Simulation summary

Calculations on Ba3Ca4O7 (Immm) with rigid-ion Morse (force field) (remark: without LO-TO splitting) yield a top optical phonon of 548 cm⁻¹.

Calculations on rhombohedral germanium(II) telluride (uniaxial strain ε = -1% along [1-100]) with DFT-HSE06 yield a lattice constant a of 4.150 Å, a lattice constant c of 10.99 Å, a density of 6.048 g/cm³, a mean distance to the nearest neighbour of 2.797 Å, a shortest distance from Te to its first shell of neighbours of 2.797 Å and a longest distance from Te to its first shell of neighbours of 3.271 Å. When unstrained GeTe (R3m) is measured, the density is 6.19 g/cm³ (298 K). When unstrained GeTe (rhombohedral, R3m) is measured, a = 4.17, c = 10.71 Å.

Calculations on ordered Ga0.75In0.25N (#160) with DFT-r2SCAN yield a volume of 12.4 Å³ per atom.

With HSE12, we obtain for Cu4Bi (I4/m) a volume of 15.3 Å³ per atom.

With PET-OMat-S (machine-learned potential), we obtain for Ba2Co2RhAuB4 (#21) (remark: without LO-TO splitting) a top optical phonon of 709 cm⁻¹.

Calculations on ZnTl2Se4 (I-42m) with DFT-PBEsol (remark: without LO-TO splitting) yield a top optical phonon of 204 cm⁻¹.

Calculations on AgPd2Pt5 (#38) with PET-OMAD-S (machine-learned potential) yield a transverse speed of sound in a polycrystal of 1.794 km/s and an elastic Debye temperature of 244.2 K.

Calculations on Mg5InZn (#123) with DFT-r2SCAN yield a resistivity at 300 K of 6.9 μΩ cm.